DFT results

* CH3NH2* → CH2NH2* + H*, Al/Cu-terminated θ-CuAl2(101): optB88-vdW//rev-vdW-DF2 (remark: not checked against measurements) reaction energy (each species adsorbed separately) 0.30 eV
* aqueous conversion of [WOCl(OH)4]²⁻ (octahedral, doublet) to [WO2Cl(OH)2]²⁻ (trigonal bipyramidal, doublet), equation balanced using liquid H2O: ωB97M-V/SMD//B3LYP-D4 with no outer waters (remark: not checked against measurements) standard Gibbs energy change at 25 °C 15.9 kJ/mol